Calculations on HfTi3C2N2 (Pmm2) (-1.5% uniaxial strain along [010]) with PET-OMAD-S (machine-learned potential) yield an energy relative to the unstrained cell of 4.130 meV/atom and a uniaxial stress, positive in tension of -8.909 GPa.

With r²SCAN, we obtain for InGa2AlTe4 (P3m1) (remark: doubtful: it includes the strain energy of another functional's geometry) a formation energy of -0.4 eV/atom.

With SevenNet-0 (machine-learned potential), we obtain for HfSiC$_{2}$ (P6$_{3}$mc) an elastic constant C44 of 59.46 GPa, a Poisson's ratio (Hill average) of 0.341, a longitudinal speed of sound in a polycrystal of 6.160 km/s, a transverse speed of sound in a polycrystal of 3.023 km/s and an elastic Debye temperature of 432.0 K.

With r²SCAN, we obtain for L11 PtPd (R$\bar{3}$m) a lattice constant a of 2.766 Å, a lattice constant c of 13.68 Å, a density of 16.57 g/cm³ and a mean distance to the nearest neighbour of 2.766 Å.